Computed values

According to PBE0-D3(BJ)//ωB97X-D3(BJ), gaseous TiH2 (name: titanium dihydride) (remark: not checked against measurements; a ground state's spin is unsure) has an adiabatic electron affinity of 0.66 eV. According to ωB97M-V//ωB97X-D3(BJ), gaseous CHFClBr (name: bromochlorofluoromethane) (remark: not checked against measurements) has an adiabatic electron affinity (the anion is in loosely held pieces) of 1.03 eV. According to PBE0-D3(BJ)//ωB97X-D3(BJ), gaseous HfH(iPr)3 (name: hydridotriisopropylhafnium) (remark: not checked against measurements; the ion is at best metastable) has an adiabatic electron affinity of -0.16 eV and an anion vertical detachment energy of 0.48 eV. According to ωB97M-V//ωB97X-D3(BJ), gaseous CF2CN (remark: not checked against measurements) has an adiabatic electron affinity of 1.98 eV. At the r²SCAN-D4//ωB97X-D3(BJ) level, gaseous C6F14 (name: perfluorohexane) (remark: not checked against measurements) shows an adiabatic electron affinity (the anion is much stretched) of 0.36 eV and an anion vertical detachment energy (the anion is much stretched) of 3.08 eV. According to B2GP-PLYP-D3(BJ)//ωB97X-D3(BJ), gaseous SiHMe (name: hydrido(methyl)silicon) has an adiabatic electron affinity of 0.67 eV. At the PBE0-D3(BJ)//ωB97X-D3(BJ) level, gaseous ZnH(NH2) (name: amidohydridozinc) (remark: not checked against measurements; more diffuse functions might bind the anion more; the ion is at best metastable) shows an adiabatic electron affinity of -0.30 eV and an anion vertical detachment energy of 0.29 eV. At the ωB97M-V//ωB97X-D3(BJ) level, gaseous SiMe2(acac) (name: (acetylacetonato)dimethylsilicon) (remark: not checked against measurements) shows an adiabatic electron affinity (the anion is rearranged) of 0.02 eV. According to CCSD(T)//ωB97X-D3(BJ), gaseous tBuSH (name: tert-butanethiol) (remark: not checked against measurements; the ion is at best metastable) has an adiabatic electron affinity (the anion is in loosely held pieces) of -0.54 eV and an anion vertical detachment energy (the anion is in loosely held pieces) of 2.53 eV. At the ωB97M-V//ωB97X-D3(BJ) level, gaseous RhCp(C4H6) (name: (butadiene)(cyclopentadienyl)rhodium) (remark: not checked against measurements; the ion is at best metastable) shows an adiabatic electron affinity of -0.22 eV and an anion vertical detachment energy of 0.63 eV. At the PBE0-D3(BJ)//ωB97X-D3(BJ) level, gaseous SiCl2Br2 (name: dibromodichlorosilane) (remark: not checked against measurements) shows an adiabatic electron affinity of 1.18 eV and an anion vertical detachment energy of 2.92 eV. According to ωB97M-V//ωB97X-D3(BJ), gaseous SnMe2Ph (name: dimethyl(phenyl)tin) (remark: not checked against measurements) has an adiabatic electron affinity of 1.82 eV. According to ωB97M-V//ωB97X-D3(BJ), gaseous SiHF2I (name: difluoroiodosilane) (remark: not checked against measurements) has an adiabatic electron affinity of 0.46 eV and an anion vertical detachment energy of 2.44 eV. According to CCSD(T)//ωB97X-D3(BJ), gaseous TiHF (name: fluorohydridotitanium) (remark: not checked against measurements; a ground state's spin is unsure) has an adiabatic electron affinity of 0.75 eV and an anion vertical detachment energy of 0.79 eV. At the r²SCAN-D4//ωB97X-D3(BJ) level, gaseous CH (name: methylidyne) (remark: this method's mean absolute error is over its lab check's limit) shows an adiabatic electron affinity of 1.53 eV. At the B2GP-PLYP-D3(BJ)//ωB97X-D3(BJ) level, gaseous SiMe2(iBu) (name: isobutyldimethylsilicon) shows an adiabatic electron affinity of 0.87 eV.